DFT results

substrate-free Hf$_{0.5}$Zr$_{0.5}$O$_{2}$ film 6 cation layers thick, cut parallel to the (-111) plane of the monoclinic P21/c crystal, Hf and Zr in alternate planes, bare, doped with 1 La for Hf and 1 interstitial H per 44 Å² cell, dopants in the middle layers; r2SCAN+rVV10 (remark: not checked against measurements); mean effective coordination number of La 6.7; mean bond length of La 2.366 Å; mean Bader charge of La 2.14 e; shortest distance from La to H 3.86 Å; mean change in the bond vectors far from the dopants 0.03 Å